[HSE06 ΔSCF on r2SCAN+rVV10 geometries] amorphous SiO2 surface with OH at an areal density of 4.1 nm⁻², C atom (in C6H16NSi; bonded to H, N and 2 C; one of 2 alike) of reacted SiH3(NiPr2) (split into C6H16NSi (on O) and H (on Si)), coverage 0.69 per nm² (remark: its lab check passed, but had no case like this; one small patch, and a learned potential made the glass; the surface is metastable, as it has a lower form; other products may be lower): C 1s binding energy (referenced to the vacuum level of the adsorbate-free surface, calibrated to one measured line) = 291.60 eV